Computed values

- CsTaWO6 (Ima2): r2SCAN r2SCAN electronic dielectric constant 4.55
- tetragonal Li2RbPS4 (I-42m, no. 121): r2SCAN r2SCAN electronic dielectric constant 3.83
- InSiTe3 (P-31m): r2SCAN r2SCAN electronic dielectric constant 11.01
- orthorhombic GaLaBaO4 (P2_12_12_1, no. 19): r2SCAN r2SCAN electronic dielectric constant 4.04
- SrScF5 (C2/c): r2SCAN r2SCAN electronic dielectric constant 2.53
- trigonal Bi2Ca2Se5 (P-3m1, no. 164): r2SCAN r2SCAN electronic dielectric constant 9.74
- monoclinic RbLaW2O8 (rubidium lanthanum tungstate) (C2/m, no. 12): r2SCAN r2SCAN electronic dielectric constant 3.86
- tetragonal Al2SiTe (I-42d, no. 122): r2SCAN r2SCAN electronic dielectric constant 9.70
- defect chalcopyrite cadmium thiogallate: r2SCAN r2SCAN electronic dielectric constant 5.43 [observed: electronic permittivity = 6.2 (along c, 300 K)]
- Ag2MgGeTe4 (I-42m): r2SCAN r2SCAN electronic dielectric constant 9.89
- monoclinic Nb3K2F9 (C2/m, no. 12): r2SCAN r2SCAN electronic dielectric constant 2.69
- tetragonal BeAg2SiSe4 (I-4, no. 82): r2SCAN r2SCAN electronic dielectric constant 6.87
- SrLaAgS3 (Pnma): r2SCAN r2SCAN electronic dielectric constant 6.27
- orthorhombic H5BNCl (Cmc2_1, no. 36): r2SCAN r2SCAN electronic dielectric constant 2.52
- tetragonal MgAg2SiS4 (I-42m, no. 121): r2SCAN r2SCAN electronic dielectric constant 5.28
- KAg2TaSe4 (Ama2): r2SCAN r2SCAN electronic dielectric constant 5.00